DFT results

ScNbSi [Fmmm], point defect Al_Si, doped with 12.5% aluminum by AM05 => DOS near E_F (about ±0.4 eV) 0.693 states/eV per atom
Si2CGe [P3m1], B substituting for C, 1 in 9 by GFN1-xTB (tight binding) => DOS near E_F (about ±0.4 eV) 0.104 states/eV per atom
ordered FeS0.5Se0.5 [P4/nmm], (001) biaxial strain, ε_∥ = +1.5% by DFT-r2SCAN (remark: doubtful) => DOS near E_F (about ±0.4 eV) 0.640 states/eV per atom
ordered Ta0.25Nb0.75N [P-6m2] by SCAN => DOS near E_F (about ±0.4 eV) 0.088 states/eV per atom
Al [Fm-3m] by DFT (LDA) => DOS near E_F (about ±0.4 eV) 0.385 states/eV per atom
spinel LiTi2O4 [Fd-3m] by DFT (LDA) => DOS near E_F (about ±0.4 eV) 0.369 states/eV per atom
ordered In0.5Ga0.5Te [R-3m], point defect As_Te, doped with 7.14% arsenic by DFT-r2SCAN => DOS near E_F (about ±0.4 eV) 0.380 states/eV per atom
NbWC [P4/nmm], point defect Zr_Nb, 1 in every 8 substituted by DFT-r2SCAN => DOS near E_F (about ±0.4 eV) 0.428 states/eV per atom
SnSi2Ge3 [P3m1], point defect Va_Ge^{0} (next to 4 Si), 24 atoms/cell by optB88-vdW => DOS near E_F (about ±0.4 eV) 0.225 states/eV per atom
HfZr5N6 [Pmmm], point defect P_N (site 4 of 4), 1 in every 12 substituted by AM05 => DOS near E_F (about ±0.4 eV) 0.319 states/eV per atom
W2MoN3 [Pmn21], point defect O_N (next to 3 Mo and 3 W), doped with 16.7% oxygen by DFT-PBE => DOS near E_F (about ±0.4 eV) 0.365 states/eV per atom
RuNi2AgAl4 [R-3m], point defect Si_Al (next to 1 Ag, 6 Al, 4 Ni and 3 Ru), doped with 25% silicon by DFT-r2SCAN => DOS near E_F (about ±0.4 eV) 0.320 states/eV per atom